B at a subsurface interstitial site of Mo(111), 1.9 × 10¹⁴ B atoms/cm², most stable position in the 2.15–4.3 Å depth range by BEEF-vdW on rescaled rev-vdW-DF2 geometries (remark: the same calculation in rev-vdW-DF2 missed its lab check on pure metals) -> ΔE<sub>abs</sub> for BH<sub>3</sub>(g) → B(abs) + 3/2 H<sub>2</sub>(g) (negative if exothermic) 0.44 eV, energy relative to adsorbed B 1.37 eV